Simulation summary

Calculations on an ordered monolayer of the silanetriol C12H28O3Si (O-H* + R-Si(OH)3 → O-Si(OH)2R* + H2O, R = dodecyl) on hydroxylated rutile SnO2(110), with 4.7 terminal OH and 4.7 bridging OH per nm² (Γ = 4.66 molecules nm⁻², 2/cell) with BEEF-vdW on rev-vdW-DF2 geometries (remark: not checked against measurements; sensitive to the slab's thickness; the silanes aren't cross-linked; includes a rearrangement of the surface) yield a ΔE_rxn per molecule (vs uncoated surface + gas, negative if favourable) of -0.56 eV. With BEEF-vdW on rev-vdW-DF2 geometries, we obtain for an ordered monolayer of the sulfonic acid C18H38O3S (R-SO3H → RSO3* + H*, R = octadecyl, H* on a surface anion) on bare tetragonal SrTiO3(001), SrO-ended (Γ = 3.3 molecules nm⁻², 1/cell) (remark: not checked against measurements) a ΔE_rxn per molecule (vs uncoated surface + gas, negative if favourable) of -3.92 eV. Calculations on an ordered monolayer of the thiol C12H26S (R-SH → RS* + ½ H2, R = dodecyl) on bare β-Mo₂N(001) (Γ = 5.54 molecules nm⁻², 1/cell) with optB88-vdW on rev-vdW-DF2 geometries (remark: not checked against measurements; r2SCAN+rVV10's magnetism here may be an artefact; the uncoated surface has a lower, rebuilt form) yield a ΔE_rxn per molecule (vs uncoated surface + gas, negative if favourable) of -3.35 eV. Calculations on an ordered monolayer of the phosphonic acid C10H6F17O3P (R-PO(OH)2 → RPO3H* + ½ H2, R = 1H,1H,2H,2H-perfluorodecyl) on pristine (110) facet of Cu (Γ = 3.72 molecules nm⁻², 2/cell) with optB88-vdW on rev-vdW-DF2 geometries (remark: not checked against measurements; a thicker slab binds a little more weakly) yield a ΔE_rxn per molecule (vs uncoated surface + gas, negative if favourable) of -3.21 eV.